First-principles data

Q: What does r²SCAN with HSE06 band edges give for a titanium antisite on the lutetium site (TiLu) in Lu₂O₁₁Ti₄ (#15) (in the growth that favours it most) (remark: further charges may be stable)?
A: The E_form (EF at midgap) is -0.50 eV.

Q: What does r²SCAN with HSE06 band edges give for La vacancy in hexagonal La2O3 (P-3m1) (in the growth that favours it most) (remark: further charges may be stable)?
A: The E_form (EF at midgap) is 0.82 eV.

Q: What does r²SCAN+rVV10 with HSE06 band edges give for a vacant tin site (VSn) in MgSn₅Te₆ (#12) (site 4h at 0 0.17 0.5, in the growth that favours it most) (remark: Its formation energy is below zero at every Fermi level, so either the crystal takes up this defect in bulk, or a competing phase that would limit it isn't listed)?
A: The E_form (EF at midgap) is -1.01 eV.

Q: What does r²SCAN with HSE06 band edges give for N vacancy in CsCa(N3)3·H2O (P-1) (site 2i at 0.04 0.82 0.45, in equilibrium with the phases into which the crystal would decompose)?
A: The E_form (EF at midgap) is -0.21 eV.

Task: estimate the r²SCAN with HSE06 band edges result for a vacant aluminum site (VAl) in ordered Ga₀.₂₅Al₀.₇₅N (#215) (in the growth that favours it most).
Answer: E_form (EF at midgap) 7.54 eV

Task: estimate the r²SCAN with HSE06 band edges result for the oxygen self-interstitial (Oᵢ) in inverse spinel Ga₂MgO₄ (#91) (in the growth that favours it most) (remark: further charges may be stable).
Answer: E_form (EF at midgap) 3.80 eV

Task: estimate the r²SCAN+rVV10 with HSE06 band edges result for gallium incorporated on the germanium sublattice (GaGe) in GeS₇Sb₄ (#11) (in the growth that favours it most) (remark: further charges may be stable).
Answer: E_form (EF at midgap) 0.95 eV

Q: What does r²SCAN with HSE06 band edges give for nitrogen incorporated on the selenium sublattice (NSe) in ordered MgSe₀.₈S₀.₂ (#71) (site 4j at 0.5 0 0.3, in the growth that favours it most) (remark: further charges may be stable)?
A: The E_form (EF at midgap) is 1.21 eV.

Task: estimate the r²SCAN with HSE06 band edges result for C on N's site in SrMgP3O2N5 (P21/c) (site 4e at 0.32 0.02 0.7, in the growth that favours it most).
Answer: E_form (EF at midgap) 1.75 eV

Q: What does r²SCAN with HSE06 band edges give for H vacancy in K2(OH)Br (P21/m) (in the growth that favours it most) (remark: further charges may be stable)?
A: The E_form (EF at midgap) is 0.75 eV.

Q: What does r²SCAN+rVV10 with HSE06 band edges give for Tb on Ag's site in AgIn5Se8 (P-42m) (in the growth that favours it most) (remark: further charges may be stable)?
A: The E_form (EF at midgap) is 0.96 eV.

Task: estimate the r²SCAN+rVV10 with HSE06 band edges result for the selenium self-interstitial (Seᵢ) in As₂S₂Se (#14) (in the growth that favours it most) (remark: further charges may be stable).
Answer: E_form (EF at midgap) 0.89 eV

Q: What does r²SCAN with HSE06 band edges give for a germanium antisite on the lithium site (GeLi) in CaGeLi₂O₄ (#121) (in the growth that favours it most)?
A: The E_form (EF at midgap) is 2.33 eV.

Q: What does r²SCAN with HSE06 band edges give for a vacant selenium site (VSe) in Cu₂GeSe₃ (#9) (site 4a at 0.39 0.42 0.13, in the growth that favours it most) (remark: further charges may be stable)?
A: The E_form (EF at midgap) is 1.31 eV.

Q: What does r²SCAN with HSE06 band edges give for a nitrogen antisite on the gallium site (NGa) in ordered Ga₀.₇₅Al₀.₂₅N (#215) (in the growth that favours it most)?
A: The E_form (EF at midgap) is 8.97 eV.

Task: estimate the r²SCAN with HSE06 band edges result for tin incorporated on the lead sublattice (SnPb) in Ca₂Pb (#62) (in the growth that favours it most).
Answer: E_form (EF at midgap) 0.01 eV

Task: estimate the r²SCAN+rVV10 with HSE06 band edges result for chlorine incorporated on the selenium sublattice (ClSe) in AgInP₂Se₆ (#163) (in the growth that favours it most).
Answer: E_form (EF at midgap) 0.96 eV

Q: What does r²SCAN with HSE06 band edges give for a phosphorus antisite on the silicon site (PSi) in MgP₂Si (#33) (in the growth that favours it most) (remark: further charges may be stable)?
A: The E_form (EF at midgap) is 1.03 eV.

Task: estimate the r²SCAN+rVV10 with HSE06 band edges result for a cadmium antisite on the zinc site (CdZn) in ordered Mg₀.₂₅Cd₀.₂₅Zn₀.₅Te (#121) (in the growth that favours it most).
Answer: E_form (EF at midgap) -0.03 eV

Q: What does r²SCAN with HSE06 band edges give for a vacant selenium site (VSe) in Mg₃S₂Se (#71) (in the growth that favours it most) (remark: further charges may be stable)?
A: The E_form (EF at midgap) is 0.52 eV.

Q: What does r²SCAN with HSE06 band edges give for a vacant oxygen site (VO) in O₆PbTi₂ (#12) (site 4i at 0.35 0 0.89, in equilibrium with the phases into which the crystal would decompose) (remark: further charges may be stable)?
A: The E_form (EF at midgap) is -0.45 eV.

Q: What does r²SCAN with HSE06 band edges give for sulfur incorporated on the selenium sublattice (SSe) in ScSe₂ (#12) (site 4i at 0.19 0 0.72, in the growth that favours it most)?
A: The E_form (EF at midgap) is 0.08 eV.

Task: estimate the r²SCAN+rVV10 with HSE06 band edges result for interstitial Te in Te (R-3) (in the growth that favours it most).
Answer: E_form (EF at midgap) 1.22 eV

Q: What does r²SCAN with HSE06 band edges give for the hydrogen interstitial (Hᵢ) in B₂BiLuO₆ (#148) (in the growth that favours it most)?
A: The E_form (EF at midgap) is 1.49 eV.

Task: estimate the r²SCAN with HSE06 band edges result for a vacant calcium site (VCa) in CaSnSr (#62) (in the growth that favours it most).
Answer: E_form (EF at midgap) 1.38 eV

Task: estimate the r²SCAN with HSE06 band edges result for an arsenic antisite on the germanium site (AsGe) in As₂GeMg (#122) (in the growth that favours it most).
Answer: E_form (EF at midgap) 1.04 eV

Task: estimate the r²SCAN+rVV10 with HSE06 band edges result for C on Sb's site in InGaAlSb3 (Imm2) (site 2b at 0 0.5 0.59, in the growth that favours it most).
Answer: E_form (EF at midgap) 2.29 eV

Task: estimate the r²SCAN with HSE06 band edges result for lithium incorporated on the cadmium sublattice (LiCd) in CdCu₂SSe₃Sn (#8) (in the growth that favours it most).
Answer: E_form (EF at midgap) 0.31 eV

Q: What does r²SCAN with HSE06 band edges give for a germanium antisite on the copper site (GeCu) in AgCuGeSe₃ (#9) (in the growth that favours it most) (remark: further charges may be stable)?
A: The E_form (EF at midgap) is 1.00 eV.

Task: estimate the r²SCAN with HSE06 band edges result for a vacant magnesium site (VMg) in Mg₆O₈Zr (#225) (in the growth that favours it most) (remark: The perfect crystal gains by a distortion that a defect or a carrier set off in another calculation, so it is probably unstable at 0 K, and these numbers are for the undistorted form).
Answer: E_form (EF at midgap) -0.07 eV

Task: estimate the r²SCAN with HSE06 band edges result for sulfur incorporated on the nitrogen sublattice (S_N) in Mg₂N₃V (#36) (site 8b at 0.15 0.18 0.58, in the growth that favours it most) (remark: further charges may be stable).
Answer: E_form (EF at midgap) 1.28 eV

Q: What does r²SCAN with HSE06 band edges give for Cl on O's site in MgZnO2 (Pmc21) (site 2a at 0 0.16 0.62, in the growth that favours it most)?
A: The E_form (EF at midgap) is -0.01 eV.